Calculated properties

| Crystal | Theory | Remark | ΔE$_{f}$ (vs. Mo(s), CH$_{4}$(g), H$_{2}$(g)) [eV] |
|---|---|---|---|
| Mo(CH$_{2}$CHCHCH$_{2}$)$_{2}$/Mo(110) | r2SCAN+rVV10//rev-vdW-DF2 | the same calculation in rev-vdW-DF2 missed its lab check | 5.47 |